{"compound": "bilayer of WSiGeN4 (N-Ge-N-W-N-Si-N from the bottom) on WSi2N4 in AbBcBbA CbBaBbC stacking", "system": "stacking sequence read from the bottom up, capital letters denote anions, lattice-matched by strain", "method": "rev-vdW-DF2 with spin-orbit coupling", "remark": "not checked against measurements", "Γ-point valence band edge referenced to the upper vacuum level [eV]": -4.757, "contribution of layer 1 from the bottom to the valence band maximum [%]": 98, "contribution of layer 2 from the bottom to the valence band maximum [%]": 2, "conduction band minimum at K relative to the top vacuum level [eV]": -3.452, "fraction of the CBM state localized on layer 1 from the bottom [%]": 0.00, "fraction of the CBM state localized on layer 2 from the bottom [%]": 100}
{"compound": "bilayer of H-WSeTe (Te-W-Se from the bottom) on H-WSeTe (Se-W-Te from the bottom) in AbA BaB stacking", "system": "stacking sequence read from the bottom up, capital letters denote anions", "method": "rev-vdW-DF2", "remark": "not checked against measurements", "valence band edge Ev relative to the vacuum above the top surface [eV]": -5.426, "conduction-band minimum (CBM) measured from the upper-surface vacuum level [eV]": -4.295}
{"compound": "stack of 6 MoS₂ monolayers in AbA BcB CaC BcB CaC AbA order", "system": "stacking sequence read from the bottom up, capital letters denote anions", "method": "rev-vdW-DF2", "remark": "not checked against measurements", "valence band edge Ev relative to the vacuum above the top surface [eV]": -5.599, "conduction-band minimum (CBM) measured from the upper-surface vacuum level [eV]": -4.687}
{"compound": "bilayer of SnSSe (S-Sn-Se from the bottom) in AbC BcA stacking", "system": "stacking sequence read from the bottom up, capital letters denote anions", "method": "rev-vdW-DF2", "remark": "not checked against measurements", "valence band edge Ev relative to the vacuum above the top surface [eV]": -5.914, "conduction-band minimum (CBM) measured from the upper-surface vacuum level [eV]": -5.453}
{"compound": "AbC BcA-stacked ZrSSe/PtSe₂ heterobilayer with ZrSSe on top, ordered Se-Zr-S from the bottom", "system": "stacking sequence read from the bottom up, capital letters denote anions, lattice-matched by strain", "method": "DFT-LDA", "remark": "not checked against measurements", "valence band edge Ev relative to the vacuum above the top surface [eV]": -5.705, "conduction-band minimum (CBM) measured from the upper-surface vacuum level [eV]": -5.389}
{"compound": "a bilayer of α-In2Se3-type In2S3 (fourfold side down) on α-In2Se3-type In2S3 (fourfold side up) in AcBbA BcCaB stacking", "system": "at -4% biaxial strain, sites lettered from the bottom, anions in capitals", "method": "optB86b-vdW", "remark": "not checked against measurements; a layer's own planes slip at some shifts, so it may keep its form only by symmetry", "valence band edge Ev relative to the vacuum above the top surface [eV]": -6.888, "conduction-band minimum (CBM) measured from the upper-surface vacuum level [eV]": -5.989}
{"compound": "an antiparallel bilayer of CdI2-type PbCl2 in AbC AcB stacking", "system": "sites lettered from the bottom, anions in capitals", "method": "DFT-LDA", "remark": "not checked against measurements", "valence band edge Ev relative to the vacuum above the top surface [eV]": -7.309, "conduction-band minimum (CBM) measured from the upper-surface vacuum level [eV]": -4.635}
{"compound": "6-layer AbACaCAbABcBAbABcB WS₂", "system": "stacking sequence read from the bottom up, capital letters denote anions", "method": "HSE06 on r2SCAN+rVV10 geometries", "remark": "not checked against measurements", "Γ-point valence band edge referenced to the upper vacuum level [eV]": -5.540, "contribution of layer 1 from the bottom to the valence band maximum [%]": 2, "contribution of layer 2 from the bottom to the valence band maximum [%]": 9, "contribution of layer 3 from the bottom to the valence band maximum [%]": 26, "contribution of layer 4 from the bottom to the valence band maximum [%]": 37, "contribution of layer 5 from the bottom to the valence band maximum [%]": 22}